Task: estimate the LAK on r2SCAN geometries result for tantalum-doped α-Ga2O3, R-3c, with Ta substituting for 1.56% of the Ga atoms (6.5×10²⁰ /cm³) (neutral-dopant supercell, cell held at the pristine r2SCAN lattice, point symmetry 1 at the site, spin-orbit coupling omitted) (remark: not checked against measurements; another form is close in energy, and other methods may prefer it).
Answer: mean energy of the second-lowest minority-spin Ta d level in the conduction band (above the valence band edge) 6.29 eV, bottom of the second-lowest minority-spin Ta d level in the conduction band (above the valence band edge) 6.26 eV, top of the second-lowest minority-spin Ta d level in the conduction band (above the valence band edge) 6.30 eV, filling of the second-lowest minority-spin Ta d level in the conduction band 0.0 % and share on Ta of the second-lowest minority-spin Ta d level in the conduction band 65 %